SiO2(101) (α-cristobalite, 4.9 single silanols/nm²), band of the Si-O stretch of OH bonded to Si (mixed with the motion of the slab's own bonds; bend of OH bonded to Si; the higher in wavenumber of 2 such; one mode per cell) at the reacting site after the step O-HfI3* + H → O-HfI2* + HI (earlier: HfI4 binds at O-H and loses I as HI), 1.6 nm² cell by rev-vdW-DF2 (remark: such values missed their lab check in r2SCAN+rVV10; the product may have lower forms) => harmonic wavenumber 940 cm-1